{"compound": "hydrogen-terminated 4H-SiC(000-1) surface", "system": "reaction SiHCl(g) + H* → SiH2Cl* (insertion in a surface bond) at a surface C atom, 0.98 nm² cell", "method": "r2SCAN+rVV10", "Bader net atomic charge on the reacting C atom, transition state [e]": -2.38, "Bader net atomic charge on the reacting H atom, transition state [e]": -0.34, "Bader net atomic charge on the reacting Si atom, transition state [e]": 1.95}
{"compound": "single Sb_Si defect 4.4 Å beneath the Si-terminated t-MoSi2(112) surface", "method": "BEEF-vdW on rescaled rev-vdW-DF2 geometries", "remark": "the same calculation in rev-vdW-DF2 missed its lab check on pure metals", "ΔE for host + SbH3(g) → host with Sb in place of one Si + 3/2 H2(g) + Si(s) [eV]": 0.51}
{"compound": "the reaction RhH(PF3)4(g) + 23/2 CH3CH(CH3)OH(g) → Rh(s) + 23/2 CH3C(CH3)O(g) + 4 PH3(g) + 12 HF(g)", "method": "rev-vdW-DF2", "remark": "this method missed its lab check, putting depositions too far uphill", "ΔEel for the reaction [eV]": 15.93, "reaction Gibbs energy at 200 °C with all gaseous species at partial pressures of 1 bar [eV]": 2.30, "reaction Gibbs energy at 300 °C with all gaseous species at partial pressures of 1 bar [eV]": -0.11, "reaction Gibbs energy at 400 °C with all gaseous species at partial pressures of 1 bar [eV]": -2.53}
{"compound": "diamond cubic Si", "space_group": "Fd-3m", "system": "interstitial Ta, in its lowest form at each charge", "method": "r2SCAN", "defect relaxation volume for q = 0 [Å³]": 6.3, "slope of the defect formation energy versus biaxial strain in the (001) plane (tensile positive) for charge state 0 [meV/%]": -48, "minimum ∂E_form/∂ε over orientations, uniaxial tension along [110] with lateral relaxation, charge state 0 [meV/%]": -27, "strain derivative of the defect formation energy for uniaxial stress along [110] (tensile strain positive), charge state 0, maximum over defect orientations [meV/%]": -18}
{"compound": "Hf2Si", "space_group": "I4/mcm", "system": "jump of one host Hf atom into a neighboring Hf vacancy, 2.91 Å jump with fractional vector -0.31, 0.31, 0", "method": "r2SCAN", "remark": "not checked against measurements", "forward hop barrier [eV]": 0.82}
{"compound": "am-Ga2O3", "system": "O atom (neighbours Ga at 1.83 Å (which has 4 O), Ga at 1.84 Å (3 O), Ga at 1.92 Å (5 O); 2.9 Å from the defect) at an O vacancy (charge +1; the missing O was bonded to 3 Ga; nearest metals Ga at 1.7 Å, Ga at 2.1 Å, Ga at 2.4 Å, Ga at 3.2 Å and Ga at 3.4 Å)", "method": "HSE06 on r2SCAN geometries", "remark": "a learned potential made the glass; this form is never the stable one in HSE06", "Ns↑ − Ns↓ in the atom's PAW sphere [electrons]": 0.010, "p-electron spin moment of the atom within its PAW sphere [electrons]": 0.038}
{"compound": "CH3CH(CH3)NCH adsorbed on Si-terminated CoSi2(111)", "method": "RPBE//rev-vdW-DF2", "remark": "the same calculation in rev-vdW-DF2 missed its lab check", "formation energy (gas-phase references: CH4, NH3, H2) [eV]": 4.35}
{"compound": "cubic diamond (carbon)", "system": "Cl_C center, charge +1, no free-carrier scattering, 1e20 defects/cm³, 300 K, relaxation-time approximation", "method": "r2SCAN + T-matrix and Boltzmann transport", "remark": "this method missed its lab check on dopants that give free carriers", "upper cutoff frequency for 50% of the cumulative phonon thermal conductivity [THz]": 4.7, "Λph at 50% cumulative κph [nm]": 1700}
{"compound": "Cu interstitial in hydrogenated amorphous silicon nitride (a-SiN:H, 20 at.% H)", "system": "charge +1, Fermi level at mid-gap, mean over cells' lowest sites", "method": "HSE06 on r2SCAN geometries", "remark": "not checked against measurements; the glass is a bond-switching model; the glass settled further in some cells; the guest binds to a flaw of the glass in some cells", "E_sol vs. isolated Cu atom [eV]": -1.94}
{"compound": "CuAu-I ordered GaInAs2", "system": "V_As center, an ordered alloy, in its lowest form at each charge", "method": "HSE06", "remark": "not checked against measurements", "formation enthalpy change ΔHf of the defect (q = +1, EF = E_VBM) at -1.5% hydrostatic volumetric strain [meV]": -56, "formation enthalpy change ΔHf of the defect (q = +1, EF = E_VBM) at +1.5% hydrostatic volumetric strain [meV]": 41, "E_form(ε_biax = -2%) − E_form(ε_biax = 0), (001) plane, q = +1, EF = EV [meV]": -89, "E_form(ε_biax = +2%) − E_form(ε_biax = 0), (001) plane, q = +1, EF = EV [meV]": 70, "E_form(ε = -1%) − E_form(ε = 0), uniaxial σ ∥ [100] in tetragonal indexing, q = +1, EF = EV, lowest-energy orientation [meV]": -51, "E_form(ε = +1%) − E_form(ε = 0), uniaxial σ ∥ [100] in tetragonal indexing, q = +1, EF = EV, lowest-energy orientation [meV]": -27}
{"compound": "the gas-phase reaction RhF3 → RhF2 + F", "method": "PBE0-D3(BJ)", "length of the Rh-F bond to the dissociating ligand before dissociation [angstrom]": 1.845, "total Wiberg-Mayer bond order to the leaving ligand": 0.76, "compliance-based force constant of the bond that breaks [N/m]": 379, "QTAIM charge of the leaving ligand in the reactant [e]": -0.51, "vertical bond dissociation energy, electronic energy only [kJ mol⁻¹]": 259}
{"compound": "reaction TaH2Cp2* → TaH2(Cp)* + (Cp)* on Si-terminated TaSi2(10-12)", "method": "harmonic transition-state theory on rev-vdW-DF2", "remark": "this method missed its lab check on barriers; the surface itself rearranges; the barrier may be far too high, as the path may not begin at the reactant's lowest pose", "log₁₀(k_−1/s⁻¹), reverse step, per site with θ = 1 for each reacting adsorbate, T = 300 °C": -5.2}
{"compound": "oxidative addition reaction CuCl + SiH4 → CuH(SiH3)Cl in the gas phase", "method": "PW6B95-D3(BJ)//ωB97X-D3(BJ)", "remark": "the same calculation in ωB97M-V missed its lab check on transition metals' reaction enthalpies; a species has a lower, rearranged form; a species is a high-lying triplet, not what would really form", "enthalpy change of the reaction at 298 K [kJ mol⁻¹]": 191.3}
{"compound": "HCOO adsorbed on Mo(110) with an O precoverage of 6.2 nm⁻²", "system": "1.12 nm² cell", "method": "rev-vdW-DF2", "nearest surface Mo distance from adsorbate O [angstrom]": 2.16, "r_max(O–C), adsorbate-internal bonds [angstrom]": 1.30, "carbon–hydrogen bond length in the adsorbate [angstrom]": 1.10}
{"compound": "clean (100) surface of TiN", "system": "reaction [C6H13S]* + Ru(tmm)(CO)3 → [C6H13S]Ru(tmm)(CO)2* + CO (Ru(tmm)(CO)3 = tricarbonyl(trimethylenemethane)ruthenium) at a full inhibitor layer of hexanethiol (bound by HexSH → C6H13S* + ½ H2; 5.6 per nm²), 1.78 nm² cell, gas at 10 Pa", "method": "transition-state theory on r2SCAN+rVV10", "remark": "not checked against measurements; from a constrained structure, not a true saddle; its electronic state is in doubt; with estimated vibrations", "Arrhenius activation energy of the reaction from the adsorbed state at 250 °C [eV]": 6.70, "lg(A/s⁻¹) for the forward reaction of the adsorbed reactant, T = 250 °C": 11.3, "log k (base 10, k in s⁻¹) for the surface reaction from the adsorbed state at 250 °C": -53.2}
{"compound": "α-cristobalite SiO2(101) with 4.9 Si-H per nm²", "system": "reaction Si-H* + HfCl4 → Si-Cl* + HfHCl3, 1.63 nm² cell", "method": "HSE06-D3(BJ)//r2SCAN+rVV10", "remark": "r2SCAN+rVV10 missed its lab check on barriers", "ΔE‡ (from the adsorbed state) [eV]": 1.07, "transition-state energy relative to the separated reactants [eV]": 0.52}
{"compound": "bare Cu(111)", "system": "one impact of a neutral 50 eV Ar atom, incident along the normal, on a line that passes 0.71 Å from Cu at the top and 1.90 Å from Cu at the top, slab at 0 K", "method": "RPBE molecular dynamics", "remark": "not checked against measurements; one trajectory, not a mean", "maximum Ar penetration depth (measured from the highest target atom, negative above it) [angstrom]": -0.51, "greatest recoil energy of any of the slab's atoms [eV]": 24.68}
{"compound": "amorphous indium gallium zinc oxide with an atomic ratio of In:Ga:Zn = 1:3:2", "system": "Ga atom (bonded to 4 O at 1.83 to 1.91 Å), defect-free, quenched sample 5", "method": "HSE06 on r2SCAN geometries", "remark": "such values missed their lab check; a learned potential made the glass; the sign means little, as η is near 1", "C_Q(⁷¹Ga) [MHz]": -11.7}
{"compound": "reaction AlH3(N(CH3)3)* → AlH3* + N(CH3)3* on Al-terminated θ-CuAl2(001) precovered with 1.1 dmap per nm²", "system": "1.83 nm² cell, dmap: 1-dimethylamino-2-propoxide", "method": "optB88-vdW//rev-vdW-DF2", "remark": "the same calculation in rev-vdW-DF2 missed its lab check on clean surfaces' barriers; the surface itself rearranges; no saddle was found on the path", "forward barrier on the proposed reaction coordinate, measured from the adsorbed reactant [eV]": 0.58, "E_max(proposed path) − E(gas-phase reactant) [eV]": -1.05}
{"compound": "hexagonal germanium dioxide", "system": "V_O-mediated N_O diffusion, path: the lowest for long-range travel, charge -1", "method": "HSE06", "remark": "a rival form or path lies close; depends on the cell's size; not checked against measurements", "ΔVm (> 0 if the migration barrier rises under compression) [Å³]": 16.1, "strain derivative of the migration barrier for biaxial strain in the (001) plane (tensile positive) [meV/%]": -67, "lowest (signed) strain coefficient of the migration energy among orientations, under uniaxial tension along [100] [meV/%]": -44, "upper limit over orientations of the slope of hopping barrier versus tensile strain, uniaxial loading along [100] [meV/%]": -4}
{"compound": "clean W(110) surface", "system": "reaction C2H5S* → C2H5* + S* at a full inhibitor layer of ethanethiol (bound by EtSH → C2H5S* + ½ H2; 6.1 per nm²), 1.48 nm² cell", "method": "transition-state theory on r2SCAN+rVV10", "remark": "this method missed its lab check on layers' densities and losses; other bonds change too; the loss may only thin the layer; the product can fall back, so it assumes a further step that takes 1 s; the products may lie far above their lowest places", "common logarithm of the net per-site reaction rate in s⁻¹ at 150 °C, competition from other reactions ignored": 5.0, "common logarithm of the net per-site reaction rate in s⁻¹ at 250 °C, competition from other reactions ignored": 4.0, "common logarithm of the net per-site reaction rate in s⁻¹ at 350 °C, competition from other reactions ignored": 3.4, "common logarithm of the net per-site reaction rate in s⁻¹ at 450 °C, competition from other reactions ignored": 2.9}
{"compound": "hawleyite (cadmium sulfide)", "system": "Ta_i center", "method": "r2SCAN with HSE06 band edges", "remark": "a lower state may be missing; spin-orbit coupling matters here, and is left out; less sure for a partly filled d or f shell; an unsure finite-size correction", "transition level ε(+5/+4) measured from the VBM [eV]": 0.44, "transition level ε(+5/+4) measured down from the CBM [eV]": 1.67}
{"compound": "zinc-blende indium phosphide", "space_group": "F-43m", "system": "P_i center, charge +2, spin 1/2, about C3v symmetry, nucleus: In with 4 P at 2.55 to 2.57 Å, 5.76 Å from the atom with the most spin", "method": "DD-PBE0 on HSE06 geometries", "remark": "this charge is never the stable one", "Voronoi atomic spin population ρ [electrons]": 0.011}
{"compound": "amorphous Al2O3 with 7.2 OH per nm²", "system": "reaction O-H* + MoCl5 → O-MoCl4* + HCl at a full inhibitor layer of ethanethiol (bound by EtSH + OH* → C2H5S* + H2O; 4.5 per nm²), less one molecule per cell,, 1.11 nm² cell, gas at 10 Pa", "method": "transition-state theory on optB88-vdW//r2SCAN+rVV10", "remark": "not checked against measurements; one patch of a glass that a learned potential made; the slab has a lower form; with estimated vibrations", "common logarithm of the net per-site reaction rate in s⁻¹ at 250 °C, competition from other reactions ignored": 4.1, "common logarithm of the net per-site reaction rate in s⁻¹ at 400 °C, competition from other reactions ignored": 3.8, "common logarithm of the net per-site reaction rate in s⁻¹ at 550 °C, competition from other reactions ignored": 3.1}